DFT results

At the r2SCAN+rVV10 level, sodium beryllium fluoride (NaBeF3) (C2/c) shows a ρ of 2.58 g/cc and a cohesive energy per atom of 4.84 eV atom⁻¹. At the r2SCAN+rVV10 level, SnBrF (Pnma) shows a ρ of 4.49 g/cc, a decomposition energy (negative if stable) of 35 meV atom⁻¹ and a cohesive energy per atom of 3.56 eV atom⁻¹.